Simulation summary

the reaction MoO2(NH3)Br* → MoO2Br* + NH3* on Mo/N-terminated β-Mo2N(001)
functional: harmonic transition-state theory on RPBE//rev-vdW-DF2
remark: the program warned about an electronic state
log10 of the backward rate constant in s⁻¹ (300 °C, per site at unit coverages): 6.2

gaseous PtS⁺, cation of: platinum monosulfide
functional: ωB97M-V//ωB97X-D3(BJ)
ground-state spin multiplicity: 4

pristine (111) facet of Cu, ordered monolayer of the phosphonic acid C12H27O3P (R-PO(OH)2 → RPO3* + H2, R = dodecyl), 3.64 molecules/nm², 1 per cell
functional: rev-vdW-DF2
remark: this kind of calculation missed its lab check; such changes were mostly too negative
change in work function on coating: -0.71 eV

α-alumina [R$\bar{3}$c], vacancy on the aluminum sublattice, total magnetic moment 2 μB for q = +1 and 3 μB for q = 0, metastable configuration at q = 0
functional: r2SCAN
remark: the spin is unsure; a lower electronic state was found; one charge would lose its carrier to a band; such energies were too low in their lab check
vertical emission energy if radiative (electron capture at charge +1): 2.84 eV
vertical photoionization energy (hole release from charge +1): 4.31 eV

clean (110) surface of molybdenum, reaction [C4H10N]* + MoO2Cl2 → Cl* + [C4H10N]MoO2Cl* at a full inhibitor layer of butylamine (bound by BuNH2 → C4H10N* + ½ H2; 5.9 per nm²), less one molecule per cell,, 1.54 nm² supercell
functional: optB88-vdW//r²SCAN+rVV10
remark: not checked against measurements; other bonds change too
reaction energy (from the separated reactants to the adsorbed products): -3.95 eV
reaction energy (from the separated reactants to the separated products): 0.02 eV

amorphous InGaZnO4 of low density (5.53 g/cm³), In atom (with a share of the trapped electrons; neighbours O at 2.12, 2.26, 2.29 and 2.48 Å; nearest metal In at 2.89 Å; 1.85 Å from the defect) at an O vacancy (charge 0; the missing O was bonded to 2 In and 1 Ga; nearest metals In at 1.9 Å, In at 2.0 Å, Ga at 2.9 Å, Zn at 3.9 Å and Zn at 4.0 Å)
functional: HSE06 on r²SCAN geometries
remark: such values missed their lab check, which had only other elements; a learned potential made the glass; the sign means little, as η is near 1
quadrupole coupling C_Q of ¹¹⁵In: 329 MHz
field-gradient asymmetry η: 0.94

m-hafnium oxide, titanium replacing hafnium complexed with interstitial hydrogen, charge 0, spin 1/2, about C1 symmetry, nucleus: Hf with 7 O at 2.05 to 2.25 Å, 3.4 Å from the atom with the most spin
functional: PBEsol on HSE06 geometries
remark: hardly checked against measurements for such a metal; the isotropic part lacks core polarization
isotropic ¹⁷⁷Hf hyperfine coupling a: 5.68 MHz
axial ¹⁷⁷Hf hyperfine coupling b (A∥ = a + 2b): 0.18 MHz

amorphous 4:2:3 indium-gallium-zinc oxide, In atom (bonded to 6 O; to 5 O without the defect; 2.51 Å from the defect) at interstitial H (charge +1; as a hydroxyl; nearest metals Ga at 2.4 Å, Zn at 2.5 Å, In at 2.5 Å, Zn at 2.7 Å and In at 2.7 Å)
functional: r2SCAN
remark: such values missed their lab check, which had only other elements; a learned potential made the glass
quadrupole coupling C_Q of ¹¹⁵In: -288 MHz
field-gradient asymmetry η: 0.68